r2SCAN run on orthorhombic Pt₄ZnIn₂Ga (Fmm2) (remark: doubtful: the cell and its end members may not have kept one structure) finished: energy of mixing from Pt4Zn3Ga and Pt4In3Ga in the I4/mmm structure = 34.6 meV/atom
vdW-DF-C09 run on trigonal Ba₃ScIr₂O₉ (P-3m1) finished: density of states within about 0.4 eV of the Fermi level = 0.571 states/eV per atom, spin polarisation near the Fermi level = -6.45 %, largest spin moment on one atom = 0.349 μB